Q: What does HSE06 give for ordered Mg₀.₂₅Cd₀.₇₅Se (P4̄3m)?
A: The calculated minimum vertical gap between the valence and conduction bands is 2.04 eV.

Q: What does r²SCAN give for AgZn₂GaSe₄ (I4̄2m)?
A: The high-frequency dielectric constant ε∞ (r2SCAN) is 7.05.

Q: What does HSEsol give for Zn₁₆Si₁₆Sb₃₁N (C2)?
A: The calculated Eg is 0.55 eV.

Q: What does HSE06 give for calcite-type scandium orthoborate?
A: The magnetization M is 0.00 μB/atom.

Task: estimate the r2SCAN+rVV10 result for the (101̄) C₄P₂F₁₂ surface (P1̄).
Answer: specific surface energy 0.09 J/m2

Q: What does the study of adsorption in HSE06 (starting from r2SCAN's structures) give for the (021) surface of BaCu3S3 (Cmcm) (slab: large)?
A: The HSE06 adsorption energy of H is -0.74 eV.

Task: estimate the r²SCAN result for CeNi₄Al (Cmmm).
Answer: calculated density 7.92 g/cm3, formation energy with respect to competing phases -8 meV/atom, cohesive energy (E_coh) 4.82 eV per atom and N(EF) 1.00 per eV per atom

Task: estimate the r2SCAN+rVV10 result for Rb₄SiTe₄ (P4₂/nmc).
Answer: calculated density 3.83 g/cm3, formation energy with respect to competing phases 19 meV/atom and cohesive energy (E_coh) 3.00 eV per atom

Q: What does the study of doping limits (r2SCAN+rVV10, against HSE06's band edges) give for Au₂SnF₈ (P1̄)?
A: The n-type pinning energy below the CBM is 0.14 eV.

Q: What does HSE06 with spin-orbit coupling where it matters, at 300 K give for BaSn₃O₄ (P6̄2c)?
A: The conduction-band DOS effective mass from HSE06 is 0.59 m_0.

Q: What does r²SCAN give for Mg₄Rh₅In (R3̄m)?
A: The E_f is -0.53 eV per atom.

Q: What does r²SCAN give for ErPdSn (P6̄2m) (remark: 4f levels left out)?
A: The calculated Eg is 0.00 eV.